compound, space group, case, measured, functional, result
wurtzite beryllium selenide, P63mc, -, -, PBEsol+D3, transverse speed of sound in a polycrystal 3.476 km/s; elastic Debye temperature 449.0 K
alpha′-Ag3In, Pm-3m, +3% uniaxial strain along [001], -, LDA, density of states within about 0.2 eV of the Fermi level 0.280 states/eV per atom; mean Fermi velocity 12.17 10⁵ m/s
Hf2 O8 Ti1 Zr1, P-42m, -4.5% biaxial strain in the (001) plane, -, SevenNet-l3i5 (machine-learned potential), volume 10 Å³/atom
tetragonal bismuth ferrite, -, -, "BiFeO3 (perovskite): saturation moment per atom = 0.01 μB (in a saturating field, 5 K, weak ferromagnetism of canted antiferromagnet, epitaxial film, SQUID magnetometry)", HSE06, net moment 0.0 μB/atom